Computed values

With DFT-HSE06, we obtain for a regular silicon-silicon bond close to the Si(001)/nitrided SiO₂ interface (1.2 Å into the Si from interface 1, total charge 0, reaction: Si-Si + NH3 → Si-NH2 + H-Si) (remark: one path at one site in one model; not checked against measurements) an energy barrier from the initial state to the transition state of 2.14 eV, an ETS − EFS of 1.42 eV and an energy change of the reaction (products minus reactants) of 0.71 eV.